With HSE06 + spin-orbit coupling, we obtain for the junction between AlAs0.75Sb0.25 and AlAs on a (110) AlAs0.875Sb0.125 substrate a ΔE_c (second layer relative to the first layer) of 0.0387 eV, a ΔE_v (first layer relative to the second layer) of 0.416 eV, a calculated bandgap of the first layer of 1.49 eV and a calculated bandgap of the second layer of 1.95 eV.